When the solute element Co at the (111)-oriented free surface of copper (Fm-3m) (unreconstructed vicinal (557), A-type steps, 12.4 Å terraces, Co substituting for a step-edge Cu atom, one per 7.6 Å of step length) is calculated with RPBE on rescaled PBEsol geometries, the local magnetic moment on Co is 1.8 μ_B.